Computed values

At the HSE06 level, Os on Al's site in wurtzite AlN [P63mc] (charge -2, spin 3/2, about C3v symmetry, nucleus: N with 3 Al at 1.83 Å and 1 Os at 2.21 Å, 2.21 Å from the atom with the most spin, mean of 3 alike) shows a ¹⁴N principal hyperfine coupling constant (smallest in magnitude) of 3.91 MHz, a ¹⁴N A-tensor eigenvalue of intermediate magnitude of 4.19 MHz, a largest-magnitude principal value of the ¹⁴N hyperfine tensor of 5.77 MHz and a core polarisation term of the ¹⁴N isotropic HFCC of -1.25 MHz.